DFT results

compound	symmetry	theory	remark	formation energy per atom [eV per atom]
ScZrSi4	F-43m, no. 216	LDA	-	-0.37
TaHfW3	I4mm, no. 107	r²SCAN	-	0.00
Cs4TlF5	I4, no. 79	r²SCAN	-	-2.66
Sc2Au3In2	R-3m, no. 166	optB88-vdW	doubtful: it includes the strain energy of another functional's geometry	-0.57
GeTiO4	Cmmm, no. 65	SevenNet-0 (machine-learned potential)	-	-2.36
CaCu2In	P4/mmm, no. 123	LDA	-	-0.02
YSc5Se3S3	Cm, no. 8	PET-OMat-S (machine-learned potential)	-	-1.77
Zr2Nb2CN3	Cmmm	MS-B86bl	-	-1.13
CuZnSn2O6	R3, no. 146	r²SCAN	-	-1.48
Si5C	I-4m2, no. 119	r²SCAN	-	0.23
BeCu2SiTe4	I-42m	PET-OMAD-S (machine-learned potential)	-	-0.10
Rb3Ag3Sb2	R-3m, no. 166	WC	doubtful: it includes the strain energy of another functional's geometry	-0.30
AlZr2Sn	I4/mmm, no. 139	LDA	-	-0.52
WVC2	Pmm2, no. 25	RPA@r²SCAN	-	-0.12
SbAs5P6	P31m, no. 157	r²SCAN+D3(BJ)	-	0.09
TiNbSi	P4/nmm, no. 129	RPA@r²SCAN	-	-0.53